DFT results

* NiCoSi (F-43m, cubic), on the lattice of PtNiSi: DFT-PBE density of states within about 0.2 eV of the Fermi level 1.733 states/eV per atom, mean Fermi velocity 1.784 10⁵ m/s, spin polarisation near the Fermi level -69.22 %, largest spin moment on one atom 1.581 μB
* MnSb (P63/mmc, hexagonal): revTPSS density of states within about 0.2 eV of the Fermi level 0.570 states/eV per atom, spin polarisation near the Fermi level -17.71 %, largest spin moment on one atom 3.125 μB [measured: ordered moment = 3.3 μB (powder, for Mn, 293 K, form factor extrapolated to H = 0, neutron diffraction)]